Calculated properties

## orthorhombic BNH5F (space group #36)
r2SCAN+D3(BJ) results
median energy of the optical transitions: 13.52 eV

## orthorhombic CuSrO2 (space group #65)
r²SCAN results
formation energy: -1.86 eV/atom

## tetragonal Ni3Pd2PtCo4 (space group #99), under 20 GPa
r²SCAN results
density of states within about 0.2 eV of the Fermi level: 0.821 states/eV per atom
spin polarisation near the Fermi level: -62.27 %
largest spin moment on one atom: 2.030 μB

## orthorhombic Cu2MgSiSe4 (space group #31)
r²SCAN results
calculated smallest direct gap: 1.349 eV

## orthorhombic Ga2Ba2O5 (space group #46), with the lattice vectors of Ba2In2O5
PBEsol results
calculated band gap: 0.55 eV

## Ga3PAsSb (space group P3m1)
r²SCAN results
lattice constant a: 4.070 Å
lattice constant c: 39.93 Å
density: 5.066 g/cm³
mean distance to the nearest neighbour: 2.440 Å
shortest distance from Ga to its first shell of neighbours: 2.351 Å
longest distance from Ga to its first shell of neighbours: 2.651 Å

## C24H10F24N10Rh2 (space group P-1), at 0.5 GPa
rVV10 results
calculated smallest direct gap: 2.436 eV

## Mo4CoNi3Si4 (space group Pm)
MACE-MPA-0 (machine-learned potential) results
shear modulus (Hill average): 107.4 GPa
Young's modulus (Hill average): 280.8 GPa
Poisson's ratio (Hill average): 0.307
longitudinal speed of sound in a polycrystal: 6.875 km/s
transverse speed of sound in a polycrystal: 3.630 km/s
elastic Debye temperature: 521.9 K

## hexagonal Co3V (space group #194), (10-10)-plane biaxial strain: -3%, cell clamped out of plane
HISS results
calculated band gap: 0.00 eV

## ReMoSe4, 2D form
PBEsol results
work function: 4.34 eV

## CuPS3 (space group P42/mnm), at 2 GPa
HSE06 results
change in volume: -7.516 %

## hexagonal PdNiPt8La2 (space group #191)
HISS results
remark: doubtful: it includes the strain energy of another functional's geometry
energy relative to the P-6m2 order: -19.34 meV/atom